Simulation summary

La3Sb in Pm-3m by PBEsol with the coupling to phonons => γ 19.72 mJ/(mol K²)
BaCu$_2$Ga in P6$_3$/mmc by PBEsol with the coupling to phonons => γ 7.96 mJ/(mol K²)
CuTe in F-43m by PBEsol with the coupling to phonons => γ 5.42 mJ/(mol K²)
PaO2 in Fm-3m by PBEsol with the coupling to phonons => γ 7.73 mJ/(mol K²)
Li$_3$ZrP$_2$ in P-3m1 by PBEsol with the coupling to phonons => γ 6.79 mJ/(mol K²)
La2RhIn8 in P4/mmm by PBEsol with the coupling to phonons => γ 13.30 mJ/(mol K²)
Ni$_2$PtSi in I4/mcm by PBEsol with the coupling to phonons => γ 2.49 mJ/(mol K²)
LiSrCu2P2 in P-3m1 by PBEsol with the coupling to phonons => γ 7.05 mJ/(mol K²)
Ag$_2$TlSb in P-6m2 by PBEsol with the coupling to phonons => γ 5.75 mJ/(mol K²)
Tl$_3$Sb in R-3c by PBEsol with the coupling to phonons => γ 8.81 mJ/(mol K²)
La$_2$BeN$_2$ in I4/mmm by PBEsol with the coupling to phonons => γ 10.53 mJ/(mol K²)
YRhSn in P-62m by PBEsol with the coupling to phonons => γ 6.55 mJ/(mol K²)